a free-standing (001) slab of polar orthorhombic (Pca21) ZrO2 with 6 cation layers (polar axis c, in-plane lattice relaxed, with areas as cut, with 1 × (OH⁻ added on the positive face and H⁺ added on the negative face) per 27 Å² cell) was studied in r²SCAN+rVV10 (remark: not checked against measurements), where its surface formation energy (mean of both faces, relative to the crystal and free H2O at 0 K) equals 1.38 J m-2, its energy measured from the monoclinic (P21/c) bulk and a reservoir of free H2O at 0 K equals 416.6 meV per cation and its E(parent bulk) − E(monoclinic P21/c bulk) equals 34.8 meV per cation.
a free-standing (110) film of 3 cation layers cut from cubic (Fm-3m) HfO2 (bare, held to its symmetry) was studied in HSE06 on r²SCAN+rVV10 geometries (remark: not checked against measurements; keeps its phase only while its symmetry is held), where its surface formation energy (mean of both faces) equals 1.84 J m-2, its ΔE vs. bulk monoclinic (P21/c) equals 1610.3 meV per cation and its magnitude of the vacuum-level offset between the two faces equals 0.00 eV.
Within r²SCAN+rVV10, a free-standing (-111) film of 5 cation layers cut from monoclinic (P21/c) Hf0.5Zr0.5O2 (Hf and Zr in alternate planes, with 1 HF taken up on each face per 44 Å² cell) (remark: not checked against measurements) is found to have a surface formation energy (mean of both faces, relative to the crystal and free HF at 0 K) of 0.64 J m-2, an energy measured from the monoclinic (P21/c) bulk and a reservoir of free HF at 0 K of 174.8 meV per cation and an average adsorption energy E_ads per HF molecule, referenced to the clean slab (negative if favourable) of -2.173 eV.